With DFT-PBEsol, we obtain for Mn8Co10NiPd in No. 139 (+2.4% biaxial strain in the (001) plane, other dimensions held) a mean distance to the closest neighbouring atom of 2.458 Å, a minimum distance from Ni to its nearest neighbors of 2.561 Å and a longest Ni bond length in the first coordination shell of 2.907 Å. Calculations on 1:2 ordered perovskite Ba3NiNb2O9 with DFT-PBEsol (remark: doubtful) yield a reciprocal of the direction-averaged inverse hole effective mass of 3.727 m₀. Calculations on CuCrTe2 in No. 166 with WC yield a mean density of states in a window of roughly ±0.2 eV centred on EF of 0.181 states/eV per atom, an average band velocity magnitude at EF of 3.049 10⁵ m/s, a DOS spin polarization near EF of 70.36 % and a max. atomic spin moment ms of 2.928 μ_B. With DFT-HSE06, we obtain for La2Ni2O7 in Fd-3m a mean atomic volume of 11.9 Å³/atom. Calculations on LaTiNO2 in No. 51 with mBJ yield a theoretical E_gap of 1.58 eV. With SCAN, we obtain for BaScB2O6 in No. 148 (remark: doubtful: it includes the strain energy of another functional's geometry) an enthalpy of formation of -3.00 eV/atom. With MACE-MPA-0 (machine-learned potential), we obtain for PbSiN2 in I-42d (remark: doubtful: it relaxed to a cell whose proportions differ from the given one's by over 8%) an enthalpy of formation of -0.39 eV/atom. With OFR2, we obtain for Ta2SnS4Se2 in No. 156 a mean density of states in a window of roughly ±0.2 eV centred on EF of 0.690 states/eV per atom.